## gaseous tris(tert-butoxo)bismuth (Bi(OtBu)3), C atom (bonded to 3 H and C; one of 9 alike), isolated molecule
r2SCAN ΔSCF on r2SCAN+rVV10 geometries results
remark: its lab check passed, but lacked some of these elements
core-level C 1s binding energy (from the vacuum level, calibrated to one measured line): 290.00 eV
core-level C 1s binding-energy shift (relative to C bonded to 4 H in gaseous CH4): -0.84 eV
initial-state part of the C 1s shift (relative to C bonded to 4 H in gaseous CH4): 0.06 eV
final-state (screening) part of the C 1s shift (relative to C bonded to 4 H in gaseous CH4): -0.90 eV

## reaction MoF4(NH2)(g) + e⁻ → MoF4(g) + NH2⁻(g)
CCSD(T)//ωB97X-D3(BJ) results
remark: not checked against measurements; some of this molecule's thresholds have a large triples correction
thermochemical threshold energy at 0 K: 2.35 eV

## bare TiN(100) versus amorphous SiO2 with 4.1 OH per nm², initial uptake of (2,4-dimethylpentadienyl)(ethylcyclopentadienyl)ruthenium after the inhibitor butanethiol (100 Pa; a full layer wherever it stays), precursor pressure of 10 Pa
transition-state theory on optB88-vdW//r2SCAN+rVV10 (no better than guessing on published processes) results
remark: r2SCAN+rVV10 missed its lab check on sticking probabilities; first steps on ideal surfaces, not a film's selectivity; one patch of a glass that a learned potential made; the slab has a lower form; this approach missed its lab check on selectivity; uptake on SiO2 is rough; uptake on TiN(100) is rough
log10 of the uptake rate on TiN(100) over that on SiO2 (250 °C): -69.8
log10 of the uptake rate on TiN(100) over that on SiO2 (350 °C): -59.6

## C2H4 adsorbed on Mo(110), with half a layer of O in threefold hollows (2×1), coverage 0.89 per nm², intact
vdW-DF2 results
remark: not checked against measurements; a bond of the surface opens
adsorption energy (negative if bound): -0.32 eV

## TiN(100) (clean surface), reaction Ru(dmbd)(CO)3 → RuC9H10O3* (in which its C bonds to the surface's N; Ru(dmbd)(CO)3 = tricarbonyl(2,3-dimethylbutadiene)ruthenium), supercell area of 1.16 nm²
r2SCAN+rVV10 results
remark: this method missed its lab check on barriers
activation barrier (from the adsorbed state): 0.71 eV
transition-state energy (relative to the separated reactants): -1.08 eV

## clean Ru(0001), N atom (bonded to H, C and N, and to Ru of the surface) of intact adsorbed benzotriazole, adsorbate coverage of 0.99 per nm²
r2SCAN+rVV10 results
bond length N-H: 1.02 Å
bond length N-C: 1.42 Å
bond length N-N: 1.50 Å
bond length N-Ru (to the surface): 2.26 Å
height above the adsorbate-free surface's top heavy atom: 2.1 Å

## O_i in a-InGaZnO4 (quench rate 3 K/ps), at a site where it rests at charge 0 as a peroxide ion, with O bonded to Ga at 1.89 Å, Zn at 2.01 Å, Ga at 2.27 Å, and O bonded to Ga at 1.96 Å, Zn at 2.26 Å, Fermi level at the conduction band minimum, against ½O2
r²SCAN results
remark: a learned potential made the glass; not checked against measurements, and a related check on crystals missed; one site in one model
formation energy (charge 0): 1.03 eV
formation energy (charge -2): -0.53 eV

## monoclinic HfO2 [P21/c], interstitial H next to interstitial O, in its lowest form at each charge
r²SCAN results
remark: the pair may not be bound; not checked against measurements
relaxation volume (charge +2, Fermi level at the valence band top): 8.3 Å³
relaxation volume (charge +2, Fermi level at the conduction band bottom): 10.1 Å³

## pre-reactive complex for the oxidative addition reaction Mo(CO)5 + SiH2Cl2 → MoH(SiHCl2)(CO)5 in the gas phase, singlet spin state
ωB97X-D3(BJ) results
entropy at 298 K and 1 bar relative to the separated reactants: -157.3 J/(mol K)
Mo-Cl distance (additional bond between the two reactants): 2.65 Å
Mo-Cl Mayer bond order (additional bond between the two reactants): 0.32
total Hirshfeld charge on the first reactant's atoms: -0.17 e

## gas-phase dissociative electron attachment e⁻ + Si(vinyl) → Si⁻ + C2H3
CCSD(T)//ωB97X-D3(BJ) results
remark: not checked against measurements
thermochemical threshold energy at 0 K: 2.01 eV

## tetragonal (P42/nmc) HfO2 with Mg on 3.12% of the cation sites and compensating vacancies on 1.56% of the O sites, clamped to the polar phase's (001) plane at -2% biaxial strain, in its own lowest orientation, one quasi-random Hf31MgO63 cell
r²SCAN results
remark: not checked against measurements; the tetragonal cell is distorted, and is tetragonal only on average
shortest edge of the pseudocubic cell: 4.927 Å
middle edge of the pseudocubic cell: 5.134 Å
longest edge of the pseudocubic cell: 5.258 Å

## otherwise clean Si(001)-2×1, with its top layer of Ge, reaction SnH2* → Sn* + H2(g) (elimination from an adsorbed fragment; the group's H leaves with one of its own H atoms) bridging neighbouring atoms of two dimers in one row (Ge and Ge), 2.36 nm² cell
transition-state theory on rev-vdW-DF2//r2SCAN+rVV10 results
remark: not checked against measurements; the surface rearranged as it relaxed
log10 of the rate constant of crossing the barrier in s⁻¹ (from the start of the path, 400 °C): 7.3
log10 of the rate constant of crossing the barrier in s⁻¹ (from the start of the path, 600 °C): 8.6
log10 of the rate constant of crossing the barrier in s⁻¹ (from the start of the path, 800 °C): 9.5
log10 of the rate constant of crossing the barrier in s⁻¹ (from the start of the path, 1000 °C): 10.0

## aqueous cleavage of the Si-O bond of Si(OSi(OH)3)2(OH)-OSi(OH)3 (a cluster model of SiO2) by HF2⁻, 1 M etchant, 3 more waters treated explicitly, associative channel, distinct from the lowest-lying path found
r2SCAN-D4/SMD//B3LYP-D4 results
remark: this method missed its lab check
Gibbs energy barrier at 25 °C (largest rise from the reactants or any minimum reached first): 53.7 kJ/mol

## outward O diffusion at Cu(110), 1.8 O/nm², most stable site at 2.15–4.3 Å depth → most stable site at depth ≤ 2.15 Å
RPBE on rescaled rev-vdW-DF2 geometries results
overall barrier (without zero-point energy): 0.37 eV

## amorphous InGaZnO_x (In/Ga/Zn molar ratio 2/1/1), In atom (with a share of the trapped electrons; neighbours O at 2.06, 2.08 and 2.18 Å; nearest metal In at 2.81 Å; 1.26 Å from the defect) at an O vacancy (charge 0; the missing O was bonded to 2 In and 2 Zn; nearest metals In at 1.3 Å, In at 1.8 Å, Zn at 2.3 Å, Zn at 2.7 Å and Ga at 3.5 Å)
LAK ΔSCF on r2SCAN geometries results
remark: not checked against measurements; a learned potential made the glass; includes a lasting rearrangement of the glass
core-level In 3d binding-energy shift (relative to its element's mean in the defect-free film): -0.29 eV

## TaC [Fm-3m], Si migration by the vacancy mechanism, on Ta's site, paired with a vacancy of Ta
r²SCAN results
remark: this method missed its lab check; a saddle isn't fully relaxed
activation energy of diffusion at a fixed vacancy concentration: 4.14 eV